Computed values

With r²SCAN, we obtain for a boron dopant on a carbon site in MgHf2C (R-3m) (1 in 13) (remark: doubtful) a substitution energy E_sub of 1.03 eV.

With PBEsol, we obtain for the (10-10) IrRh2CoAl4 surface (R-3m) (3.6 Å film) a density of states within about 0.2 eV of the Fermi energy of 0.700 states/eV per atom, a degree of spin polarisation around EF of -50.62 % and a maximum site-projected spin moment of 1.123 Bohr magnetons.